CaPtGa2 [Cmcm], (001) surface, 13.8 Å film; r2SCAN meta-GGA; average distance from each atom to its closest neighbor 2.626 Å; distance between the top and bottom atomic planes of the slab 13.08 Å; min. internuclear distance 2.515 Å
InGa7P8 [Amm2], neutral Ga vacancy (site 3 of 4), 32-atom cell; HSE06 hybrid DFT; computed widest band gap in the vicinity of the Fermi level 1.668 eV; computed energy gap between occupied and unoccupied states 0.000 eV